First-principles data

formula	space group	method	shortest Si nearest-neighbour distance [Å]	longest Si bond length in the first coordination shell [Å]
CoPtPd2Si4	Pm	GGA-PBEsol	2.301	2.640
Ti2HfSiO8	C2/m, monoclinic	GGA-PBE	1.789	1.924
Ni2GeSi	P2_1/m, monoclinic	GGA-PBEsol	2.263	2.385
Si3GeC2	Cc, monoclinic	r²SCAN	1.909	2.022
Ge3SiO8	C2/m, monoclinic	GGA-PBEsol	1.784	1.835
ScLuSi2O7	C2, monoclinic	GGA-PBEsol	1.631	1.643
GeSi2	Cm, monoclinic	GGA-PBE	2.363	2.438
NiCoRu2Si8	Cm, monoclinic	GGA-PBEsol	2.255	2.823